Simulation summary

Task: estimate the PBEsol result for ZrGeO$_{4}$ (space group P2/c).
Answer: average distance from the Ge site to its 6 nearest neighbors 1.929 Å

Task: estimate the PBEsol result for Ge3Sn2Te5 (space group C2/m).
Answer: average distance from the Ge site to its 6 nearest neighbors 3.001 Å

Q: What does PBE give for Ti3Mo3Ge5 (space group Cm)?
A: The average distance from the Ge site to its 6 nearest neighbors is 2.579 Å.

Task: estimate the r2SCAN result for HfZrGe2O8 (space group P2).
Answer: average distance from the Ge site to its 6 nearest neighbors 1.937 Å

Q: What does PBEsol give for ordered GeS$_{1.25}$Te$_{0.25}$Se$_{0.5}$ (space group Cm)?
A: The average distance from the Ge site to its 6 nearest neighbors is 2.505 Å.

Task: estimate the PBE result for MgGeC$_{2}$N$_{4}$ (space group C2/m).
Answer: average distance from the Ge site to its 6 nearest neighbors 2.389 Å

Q: What does rev-vdW-DF2 give for NiP2GeSe6 (space group C2)?
A: The average distance from the Ge site to its 6 nearest neighbors is 2.834 Å.

Task: estimate the r2SCAN result for Ge4S3Se (space group C2/m).
Answer: average distance from the Ge site to its 6 nearest neighbors 2.724 Å